Relaxed structures from a DFT study of interstitial Mo at the Frank partial of vacancy type in Si (Fd-3m)

They can include metastable forms and reference structures, such as a clean host or a free molecule. Learned potentials proposed many of the starting structures, and made any amorphous part.

The defect in the dipole's cell (MoSi616, charge -2), relaxed in r2SCAN:
617
Lattice="21.269 -20.057 -2.2998 19.0102 20.057 1.6686 0 0 15.3992" pbc="T T T"
Si 34.032 -6.132 -0.561
Si 34.065 -3.757 -0.565
Si 36.266 -2.816 -0.589
Si 36.307 -0.418 -0.608
Si 31.854 -7.13 -0.531
Si 29.538 -3.552 -0.532
Si 22.947 -13.408 -0.351
Si 22.989 -11.061 -0.357
Si 29.696 -10.649 -0.434
Si 25.218 -10.216 -0.386
Si 25.252 -7.87 -0.389
Si 20.757 -7.275 -0.354
Si 27.431 -6.925 -0.428
Si 20.783 -4.959 -0.355
Si 27.425 -4.589 -0.427
Si 22.995 -4.171 -0.372
Si 23.002 -1.871 -0.351
Si 18.655 -1.133 -0.381
Si 25.179 -1.069 -0.387
Si 18.361 -17.286 -0.324
Si 20.643 -16.534 -0.333
Si 20.687 -14.186 -0.33
Si 16.122 -13.318 -0.292
Si 16.175 -10.948 -0.287
Si 18.462 -10.33 -0.32
Si 18.51 -8.005 -0.332
Si 14.022 -6.857 -0.287
Si 14.05 -4.527 -0.325
Si 16.361 -4.157 -0.343
Si 24.975 1.189 -0.261
Si 11.742 -9.672 -0.183
Si 11.727 -7.29 -0.154
Si 7.335 -6.021 -0.073
Si 7.374 -3.614 -0.032
Si 9.65 -2.876 -0.038
Si 0.534 0.39 0.042
Si 2.786 -0.378 0.059
Si 7.292 0.433 0.143
Si 9.534 -0.354 0.255
Si 29.294 1.213 0.434
Si 30.792 -0.479 1.169
Si 13.211 -1.366 1.269
Si 33.086 -0.592 1.286
Si 39.673 -0.382 1.333
Si 37.426 0.385 1.328
Si 30.315 3.278 1.292
Si 30.734 -6.447 1.427
Si 30.746 -4.058 1.413
Si 32.939 -3.009 1.363
Si 15.493 -1.139 1.424
Si 32.718 3.635 1.361
Si 32.848 6.077 1.411
Si 26.334 -13.288 1.549
Si 26.371 -10.917 1.537
Si 28.559 -9.938 1.502
Si 28.598 -7.56 1.496
Si 24.132 -7.14 1.545
Si 26.363 -3.856 1.539
Si 19.727 -1.904 1.529
Si 15.45 1.125 1.525
Si 28.5 7.489 1.523
Si 28.485 9.845 1.545
Si 21.804 -17.29 1.591
Si 24.069 -16.5 1.582
Si 17.262 -14.128 1.623
Si 24.099 -14.142 1.572
Si 19.546 -13.428 1.6
Si 19.597 -11.085 1.6
Si 21.856 -10.32 1.573
Si 15.096 -10.073 1.648
Si 21.901 -7.982 1.569
Si 15.114 -7.728 1.631
Si 17.408 -7.224 1.594
Si 17.449 -4.925 1.579
Si 24.162 -4.8 1.554
Si 19.676 -4.21 1.568
Si 12.972 -3.644 1.599
Si 26.271 -1.517 1.619
Si 21.895 -1.138 1.559
Si 21.828 1.165 1.628
Si 17.56 1.944 1.595
Si 23.909 4.222 1.636
Si 26.221 7.002 1.62
Si 24.045 11.021 1.621
Si 24.068 13.376 1.635
Si 12.82 -10.614 1.721
Si 23.991 1.943 1.687
Si 17.345 4.22 1.675
Si 12.75 4.396 1.742
Si 26.177 4.678 1.66
Si 19.54 5.009 1.659
Si 19.52 7.316 1.675
Si 14.963 7.784 1.719
Si 21.753 8.058 1.651
Si 15 10.141 1.728
Si 21.77 10.377 1.654
Si 17.221 11.034 1.695
Si 17.257 13.387 1.7
Si 19.507 14.19 1.675
Si 19.537 16.539 1.687
Si 21.808 17.299 1.674
Si 8.394 -6.945 1.841
Si 10.649 -6.342 1.797
Si 10.662 -3.93 1.844
Si 12.776 6.769 1.761
Si 10.549 10.537 1.783
Si 3.95 -3.534 1.923
Si 6.224 -2.79 1.91
Si 10.671 3.121 1.94
Si 6.193 3.64 1.946
Si 6.207 6.027 1.92
Si 8.39 7.012 1.888
Si 6.168 -0.384 2.043
Si 3.925 0.406 1.996
Si 3.952 2.793 1.957
Si 28.016 0.058 2.111
Si 10.563 0.661 2.238
Si 12.621 -0.127 3.137
Si 29.796 -0.989 3.212
Si 36.299 -0.41 3.249
Si 34.065 0.376 3.226
Si 31.868 -7.147 3.349
Si 34.032 -6.116 3.306
Si 34.055 -3.731 3.301
Si 36.264 -2.809 3.265
Si 33.921 2.804 3.27
Si 36.208 3.559 3.269
Si 29.697 -10.65 3.424
Si 27.461 -6.87 3.435
Si 29.598 -3.37 3.365
Si 16.52 -1.893 3.359
Si 18.676 -1.137 3.444
Si 14.236 1.575 3.442
Si 29.537 4.124 3.378
Si 29.572 6.509 3.422
Si 31.833 7.054 3.362
Si 18.363 -17.282 3.528
Si 20.645 -16.531 3.518
Si 20.691 -14.181 3.522
Si 22.952 -13.401 3.501
Si 22.997 -11.05 3.495
Si 18.46 -10.336 3.53
Si 25.229 -10.195 3.467
Si 18.498 -8.015 3.518
Si 25.271 -7.84 3.468
Si 20.741 -7.292 3.497
Si 20.756 -4.982 3.495
Si 14.051 -4.532 3.523
Si 27.485 -4.508 3.464
Si 16.363 -4.159 3.503
Si 22.962 -4.209 3.484
Si 22.865 -1.919 3.511
Si 24.992 -1.105 3.535
Si 18.612 1.162 3.501
Si 20.764 1.936 3.543
Si 25.134 7.838 3.545
Si 25.138 10.175 3.54
Si 27.411 10.739 3.485
Si 16.142 -13.319 3.562
Si 16.175 -10.953 3.566
Si 14.02 -6.864 3.561
Si 27.266 3.726 3.556
Si 13.955 3.852 3.641
Si 20.636 4.242 3.576
Si 16.143 4.806 3.61
Si 22.84 4.978 3.57
Si 16.132 7.132 3.635
Si 22.859 7.28 3.568
Si 18.353 7.993 3.604
Si 18.373 10.326 3.614
Si 20.622 11.111 3.584
Si 20.654 13.449 3.594
Si 16.112 14.121 3.632
Si 22.928 14.166 3.566
Si 16.139 16.484 3.636
Si 18.388 17.298 3.618
Si 11.741 -9.688 3.666
Si 11.725 -7.301 3.694
Si 24.946 1.163 3.657
Si 11.638 7.455 3.701
Si 11.686 9.835 3.705
Si 13.861 10.846 3.665
Si 13.9 13.215 3.668
Si 7.333 -6.014 3.777
Si 7.373 -3.61 3.818
Si 9.651 -2.875 3.811
Si 27.232 1.405 3.846
Si 9.532 6.285 3.813
Si 2.784 -0.375 3.913
Si 0.534 0.392 3.899
Si 7.334 2.861 3.875
Si 9.52 3.865 3.86
Si 7.293 0.435 3.993
Si 9.535 -0.353 4.104
Si 13.227 -1.369 5.115
Si 32.974 -0.473 5.135
Si 30.752 0.294 5.054
Si 32.906 -2.921 5.208
Si 39.666 -0.38 5.189
Si 37.416 0.389 5.184
Si 30.556 2.92 5.216
Si 32.827 3.651 5.235
Si 30.734 -6.421 5.283
Si 30.762 -4.018 5.272
Si 15.513 -1.141 5.268
Si 32.875 6.081 5.271
Si 21.799 -17.289 5.446
Si 24.066 -16.499 5.435
Si 24.099 -14.139 5.425
Si 26.334 -13.283 5.401
Si 26.373 -10.911 5.389
Si 21.853 -10.324 5.425
Si 28.56 -9.929 5.355
Si 21.891 -7.989 5.421
Si 28.606 -7.546 5.353
Si 17.397 -7.234 5.446
Si 24.121 -7.149 5.399
Si 17.436 -4.935 5.431
Si 24.132 -4.816 5.412
Si 19.66 -4.222 5.423
Si 26.322 -3.872 5.401
Si 12.974 -3.646 5.447
Si 19.676 -1.915 5.391
Si 21.827 -1.148 5.436
Si 15.466 1.123 5.359
Si 17.58 1.938 5.422
Si 26.228 6.952 5.449
Si 28.511 7.425 5.365
Si 28.491 9.802 5.387
Si 17.268 -14.129 5.483
Si 19.549 -13.429 5.455
Si 19.595 -11.088 5.452
Si 15.088 -10.085 5.499
Si 15.104 -7.739 5.482
Si 26.124 -1.564 5.517
Si 21.756 1.154 5.491
Si 17.343 4.213 5.519
Si 23.917 4.198 5.49
Si 26.205 4.615 5.472
Si 19.533 5.003 5.503
Si 19.52 7.312 5.519
Si 21.751 8.055 5.494
Si 21.768 10.375 5.5
Si 17.22 11.035 5.545
Si 24.041 11.027 5.465
Si 24.066 13.38 5.481
Si 19.506 14.192 5.525
Si 19.537 16.541 5.539
Si 21.806 17.303 5.524
Si 12.812 -10.63 5.573
Si 10.65 -6.345 5.644
Si 23.904 1.919 5.562
Si 12.75 4.395 5.592
Si 12.776 6.767 5.612
Si 14.962 7.782 5.57
Si 15.001 10.139 5.583
Si 17.257 13.387 5.553
Si 8.395 -6.951 5.681
Si 10.664 -3.931 5.691
Si 8.39 7.011 5.742
Si 10.555 10.525 5.65
Si 3.949 -3.531 5.771
Si 6.222 -2.784 5.758
Si 3.926 0.407 5.848
Si 3.948 2.794 5.809
Si 10.672 3.12 5.789
Si 6.191 3.64 5.797
Si 6.206 6.026 5.773
Si 6.169 -0.381 5.892
Si 27.723 0.153 5.865
Si 10.569 0.66 6.086
Si 29.693 -0.702 6.921
Si 12.631 -0.125 6.979
Si 34.025 -6.085 7.146
Si 34.036 -3.686 7.138
Si 29.591 -3.194 7.143
Si 36.258 -2.801 7.115
Si 36.275 -0.405 7.104
Si 34.031 0.385 7.088
Si 36.233 3.56 7.138
Si 31.87 -7.135 7.194
Si 16.514 -1.895 7.221
Si 33.959 2.81 7.159
Si 29.576 3.992 7.202
Si 29.582 6.425 7.248
Si 31.83 7.034 7.215
Si 23 -11.045 7.347
Si 29.7 -10.648 7.271
Si 25.233 -10.183 7.318
Si 25.279 -7.823 7.318
Si 20.732 -7.299 7.349
Si 27.471 -6.83 7.283
Si 27.508 -4.45 7.305
Si 22.944 -4.216 7.345
Si 18.668 -1.14 7.322
Si 14.251 1.573 7.28
Si 27.412 10.728 7.317
Si 18.36 -17.282 7.401
Si 20.644 -16.53 7.38
Si 20.691 -14.181 7.378
Si 22.953 -13.397 7.354
Si 16.133 -13.325 7.417
Si 16.169 -10.958 7.419
Si 18.454 -10.342 7.382
Si 18.49 -8.021 7.37
Si 14.017 -6.866 7.412
Si 20.742 -4.991 7.351
Si 14.048 -4.534 7.374
Si 16.358 -4.161 7.356
Si 22.8 -1.931 7.388
Si 24.91 -1.112 7.443
Si 18.576 1.159 7.357
Si 20.716 1.936 7.405
Si 27.269 3.722 7.393
Si 20.625 4.243 7.421
Si 22.83 4.977 7.408
Si 22.854 7.278 7.41
Si 25.13 7.833 7.363
Si 18.354 7.991 7.449
Si 25.137 10.171 7.371
Si 20.621 11.11 7.429
Si 20.655 13.449 7.442
Si 22.926 14.17 7.412
Si 11.737 -9.689 7.514
Si 11.723 -7.302 7.544
Si 24.853 1.157 7.537
Si 13.958 3.848 7.487
Si 16.144 4.8 7.456
Si 16.135 7.126 7.481
Si 18.374 10.324 7.461
Si 13.862 10.848 7.519
Si 13.903 13.22 7.524
Si 16.114 14.125 7.485
Si 16.137 16.489 7.488
Si 18.387 17.3 7.47
Si 7.333 -6.01 7.615
Si 11.641 7.447 7.556
Si 11.693 9.824 7.564
Si 7.374 -3.607 7.662
Si 9.652 -2.875 7.658
Si 0.536 0.393 7.748
Si 27.127 1.423 7.708
Si 7.334 2.86 7.724
Si 9.521 3.862 7.709
Si 9.534 6.281 7.664
Si 2.787 -0.376 7.763
Si 7.295 0.433 7.842
Si 9.538 -0.354 7.952
Si 13.22 -1.364 8.966
Si 32.875 -0.462 8.979
Si 39.668 -0.381 9.035
Si 30.611 0.338 8.966
Si 37.418 0.389 9.026
Si 30.716 -6.38 9.098
Si 30.725 -3.952 9.072
Si 32.885 -2.907 9.059
Si 15.503 -1.138 9.124
Si 30.526 2.932 9.136
Si 32.809 3.643 9.104
Si 32.865 6.075 9.133
Si 26.335 -13.281 9.249
Si 26.374 -10.907 9.237
Si 28.56 -9.922 9.197
Si 28.605 -7.535 9.195
Si 24.123 -7.141 9.247
Si 15.453 1.125 9.216
Si 28.508 7.418 9.179
Si 28.49 9.798 9.215
Si 21.808 -17.29 9.297
Si 24.072 -16.498 9.284
Si 17.253 -14.137 9.34
Si 24.101 -14.138 9.275
Si 19.539 -13.433 9.307
Si 19.592 -11.091 9.303
Si 21.851 -10.323 9.275
Si 15.086 -10.081 9.35
Si 21.893 -7.987 9.27
Si 15.105 -7.736 9.333
Si 17.397 -7.232 9.298
Si 17.435 -4.933 9.284
Si 24.141 -4.806 9.263
Si 19.658 -4.22 9.28
Si 26.335 -3.853 9.252
Si 12.973 -3.642 9.296
Si 19.687 -1.913 9.269
Si 21.841 -1.143 9.337
Si 21.712 1.157 9.347
Si 17.562 1.942 9.281
Si 23.9 4.209 9.329
Si 26.177 4.669 9.273
Si 26.215 6.989 9.273
Si 21.747 8.059 9.337
Si 21.767 10.378 9.345
Si 24.039 11.031 9.299
Si 24.066 13.383 9.323
Si 12.811 -10.622 9.424
Si 26.116 -1.545 9.387
Si 23.845 1.931 9.437
Si 17.341 4.216 9.37
Si 12.755 4.385 9.44
Si 19.532 5.008 9.351
Si 19.517 7.315 9.367
Si 14.968 7.775 9.418
Si 15.008 10.131 9.428
Si 17.225 11.032 9.394
Si 17.262 13.385 9.401
Si 19.51 14.191 9.375
Si 19.539 16.54 9.388
Si 21.808 17.301 9.375
Si 8.393 -6.936 9.519
Si 10.649 -6.339 9.492
Si 10.663 -3.927 9.541
Si 12.783 6.755 9.46
Si 10.555 10.532 9.496
Si 3.952 -3.537 9.622
Si 6.225 -2.791 9.608
Si 10.673 3.116 9.638
Si 6.192 3.64 9.646
Si 6.207 6.027 9.622
Si 8.39 7.012 9.59
Si 6.172 -0.386 9.741
Si 3.93 0.406 9.697
Si 3.95 2.793 9.658
Si 27.641 0.243 9.754
Si 10.566 0.658 9.937
Si 12.626 -0.126 10.834
Si 29.556 -0.783 10.853
Si 36.271 -0.411 10.933
Si 34.022 0.378 10.901
Si 31.864 -7.14 11.001
Si 34.028 -6.11 10.975
Si 34.044 -3.722 10.96
Si 29.556 -3.237 10.981
Si 36.257 -2.809 10.958
Si 33.896 2.8 11.05
Si 36.192 3.551 11.005
Si 29.7 -10.652 11.11
Si 27.461 -6.847 11.128
Si 16.506 -1.89 11.075
Si 14.245 1.573 11.141
Si 29.515 4.082 11.067
Si 29.557 6.479 11.084
Si 31.814 7.044 11.068
Si 27.406 10.752 11.142
Si 18.364 -17.285 11.241
Si 20.646 -16.532 11.225
Si 20.691 -14.182 11.225
Si 22.952 -13.399 11.202
Si 22.998 -11.047 11.195
Si 18.447 -10.346 11.23
Si 25.23 -10.188 11.166
Si 18.494 -8.022 11.22
Si 25.276 -7.83 11.164
Si 20.739 -7.293 11.2
Si 20.757 -4.981 11.201
Si 14.05 -4.525 11.224
Si 27.49 -4.478 11.161
Si 16.36 -4.156 11.208
Si 22.961 -4.199 11.201
Si 18.657 -1.133 11.18
Si 18.561 1.165 11.217
Si 27.212 3.821 11.181
Si 25.117 7.868 11.193
Si 25.131 10.196 11.211
Si 16.094 -13.346 11.266
Si 16.158 -10.97 11.267
Si 14.022 -6.855 11.261
Si 22.902 -1.907 11.267
Si 20.696 1.946 11.264
Si 13.958 3.848 11.341
Si 20.624 4.253 11.271
Si 16.146 4.8 11.31
Si 22.829 4.992 11.255
Si 16.137 7.126 11.333
Si 22.848 7.292 11.256
Si 18.357 7.99 11.303
Si 18.378 10.323 11.312
Si 20.626 11.108 11.28
Si 20.658 13.446 11.292
Si 16.117 14.123 11.33
Si 22.931 14.162 11.264
Si 16.138 16.488 11.332
Si 18.388 17.299 11.318
Si 11.741 -9.667 11.361
Si 11.728 -7.287 11.392
Si 25.045 -1.106 11.399
Si 24.828 1.163 11.378
Si 11.645 7.44 11.398
Si 11.699 9.816 11.401
Si 13.865 10.846 11.355
Si 13.905 13.219 11.353
Si 7.335 -6.02 11.471
Si 7.375 -3.614 11.515
Si 9.651 -2.876 11.51
Si 9.536 6.278 11.509
Si 2.789 -0.379 11.61
Si 0.539 0.391 11.594
Si 27.065 1.557 11.596
Si 7.335 2.858 11.573
Si 9.521 3.86 11.557
Si 7.294 0.431 11.692
Si 9.536 -0.355 11.803
Si 13.212 -1.364 12.82
Si 33.094 -0.611 12.843
Si 30.725 -6.433 12.924
Si 30.727 -4.028 12.896
Si 32.925 -3.02 12.912
Si 39.667 -0.383 12.876
Si 30.863 -0.112 12.852
Si 37.415 0.386 12.865
Si 28.56 -9.941 13.04
Si 28.6 -7.564 13.033
Si 15.494 -1.138 12.977
Si 30.189 2.95 13.043
Si 32.609 3.573 12.963
Si 32.815 6.032 12.98
Si 28.482 7.517 12.993
Si 28.48 9.864 13.048
Si 21.808 -17.292 13.143
Si 24.072 -16.502 13.131
Si 24.1 -14.143 13.122
Si 26.335 -13.289 13.095
Si 19.596 -11.084 13.149
Si 26.372 -10.918 13.082
Si 21.857 -10.311 13.122
Si 21.912 -7.969 13.116
Si 17.41 -7.219 13.147
Si 24.146 -7.11 13.093
Si 17.446 -4.923 13.133
Si 24.198 -4.76 13.102
Si 19.669 -4.211 13.127
Si 26.38 -3.716 13.085
Si 12.972 -3.643 13.148
Si 19.696 -1.907 13.112
Si 15.454 1.125 13.076
Si 17.565 1.944 13.148
Si 26.166 4.762 13.093
Si 26.195 7.066 13.115
Si 17.251 -14.135 13.177
Si 19.539 -13.429 13.151
Si 15.104 -10.055 13.196
Si 15.118 -7.716 13.181
Si 26.622 -1.336 13.172
Si 21.85 -1.133 13.169
Si 21.7 1.167 13.202
Si 17.343 4.219 13.225
Si 23.906 4.231 13.177
Si 19.536 5.009 13.207
Si 19.521 7.316 13.222
Si 21.753 8.06 13.194
Si 21.77 10.378 13.199
Si 17.225 11.032 13.244
Si 24.046 11.02 13.163
Si 17.261 13.385 13.249
Si 24.068 13.375 13.18
Si 19.511 14.189 13.224
Si 19.54 16.538 13.237
Si 21.81 17.298 13.224
Si 12.833 -10.583 13.27
Si 10.649 -6.34 13.345
Mo 28.697 0.588 13.311
Si 23.828 1.951 13.269
Si 12.753 4.39 13.293
Si 12.78 6.761 13.311
Si 14.966 7.779 13.266
Si 15.005 10.136 13.274
Si 10.554 10.529 13.322
Si 8.394 -6.947 13.383
Si 10.662 -3.929 13.393
Si 8.392 7.009 13.434
Si 3.952 -3.538 13.473
Si 6.225 -2.792 13.459
Si 3.93 0.404 13.545
Si 3.954 2.792 13.507
Si 10.671 3.118 13.489
Si 6.194 3.639 13.494
Si 6.209 6.025 13.468
Si 6.171 -0.387 13.592
Si 10.562 0.66 13.788
Si 27.131 1.817 14.623
Si 29.65 -1.255 14.689
Si 12.619 -0.124 14.687
Si 34.072 0.364 14.783
Si 33.891 2.794 14.832
Si 36.189 3.551 14.83
Si 29.49 4.409 14.832
Si 16.505 -1.891 14.922
Si 29.545 6.707 14.922
Si 31.834 7.096 14.906
Si 14.239 1.575 14.994
Si 27.411 10.737 15.017
Si 18.579 1.166 15.08
Si 20.721 1.944 15.135
Si 27.222 4.05 15.064
Si 20.634 4.251 15.127
Si 22.839 4.994 15.109
Si 22.854 7.293 15.118
Si 25.13 7.845 15.087
Si 25.136 10.179 15.086
Si 20.626 11.108 15.134
Si 20.657 13.446 15.144
Si 22.931 14.161 15.116
Si 13.957 3.851 15.193
Si 16.145 4.805 15.162
Si 16.135 7.131 15.184
Si 11.64 7.453 15.247
Si 18.357 7.992 15.155
Si 11.688 9.833 15.248
Si 18.376 10.325 15.163
Si 13.862 10.846 15.204
Si 13.9 13.216 15.2
Si 16.113 14.12 15.177
Si 16.137 16.484 15.178
Si 18.387 17.297 15.165
Si 7.335 2.859 15.423
Si 9.521 3.864 15.407
Si 9.534 6.284 15.36
